AsS$_2$Sc$_3$ in P$\bar{3}$m1, #164 / LDA+SOC / density of states within about 0.2 eV of the Fermi energy 0.469 states/eV per atom
Ga4AlN2As3 in R3m / DFT (r2SCAN) / density of states within about 0.2 eV of the Fermi energy 0.055 states/eV per atom
TiPd5 in Cmmm / mBEEF / density of states within about 0.2 eV of the Fermi energy 0.557 states/eV per atom
HfN$_2$V$_3$ in Amm2, #38, on the lattice of HfZr3N2 / DFT (r2SCAN) (remark: doubtful) / density of states within about 0.2 eV of the Fermi energy 0.575 states/eV per atom / near-E$_F$ spin polarization 62.08 % / maximum atom-resolved spin moment 1.870 μ_B
ordered Al$_{0.5}$Ga$_{0.5}$Pd in Cmcm, #63 / hybrid DFT (HSE06) / density of states within about 0.2 eV of the Fermi energy 0.245 states/eV per atom
ZrInAl2 in I-4m2 / SCAN / density of states within about 0.2 eV of the Fermi energy 0.305 states/eV per atom / average Fermi velocity 6.776 10⁵ m/s
B$_3$InP$_3$Sb in P3m1, #156 / r²SCAN+rVV10 / density of states within about 0.2 eV of the Fermi energy 0.159 states/eV per atom
Ge$_3$Mg$_2$ in Pnnm, #58 / optB88-vdW / density of states within about 0.2 eV of the Fermi energy 0.337 states/eV per atom